DFT results

Crystal; Symmetry; Method; Remark; Elastic stiffness coefficient c44 [GPa]; Poisson's ratio (Hill); Isotropic aggregate V_P [km/s]; Speed of sound (shear waves, polycrystal) [km/s]; Elastic Debye temperature θ_D [K]
Cr₃Cu₂S₈Ta; R3̄m; SevenNet-0 (machine-learned potential); not the ground state; 30.19; 0.338; 5.288; 2.615; 335.4
Co₄CuPt; P6̄; PBEsol; -; 79.52; 0.326; 5.429; 2.757; 408.2